{"compound": "Ge5S4Se", "space_group": "C2/m, no. 12", "method": "DFT-PBEsol", "lowest Γ-point phonon frequency excluding acoustic modes (imaginary reported as negative) [1/cm]": -90.21}
{"compound": "Zr3InB", "space_group": "Pm-3m, no. 221", "method": "PET-MAD-S 1.6 (machine-learned potential)", "lowest Γ-point phonon frequency excluding acoustic modes (imaginary reported as negative) [1/cm]": 115.7}
{"compound": "Hg2Te2Se3S", "space_group": "Cm, no. 8", "system": "(001) plane strained biaxially by +0.75%", "method": "PET-OMat-S+D3(BJ) (machine-learned potential)", "lowest Γ-point phonon frequency excluding acoustic modes (imaginary reported as negative) [1/cm]": 30.48}
{"compound": "Nb3Pd2", "space_group": "I4/mmm", "system": "+3% biaxial strain in the (001) plane", "method": "DFT (r2SCAN)", "lowest Γ-point phonon frequency excluding acoustic modes (imaginary reported as negative) [1/cm]": 71.18}
{"compound": "β-niobium subnitride", "space_group": "P-31m, no. 162", "method": "DFT-PBEsol", "lowest Γ-point phonon frequency excluding acoustic modes (imaginary reported as negative) [1/cm]": 154.6}
{"compound": "MgLa2Zn", "space_group": "P4/mmm, no. 123", "method": "MACE-MPA-0 (machine-learned potential)", "lowest Γ-point phonon frequency excluding acoustic modes (imaginary reported as negative) [1/cm]": 72.62}
{"compound": "TiMo3S6Te2", "space_group": "P3m1, no. 156", "system": "(0001) plane strained biaxially by +3%", "method": "rVV10", "lowest Γ-point phonon frequency excluding acoustic modes (imaginary reported as negative) [1/cm]": 14.39}
{"compound": "TiMoSi4C6", "space_group": "Pmm2, no. 25", "method": "DFT (r2SCAN)", "lowest Γ-point phonon frequency excluding acoustic modes (imaginary reported as negative) [1/cm]": 100.7}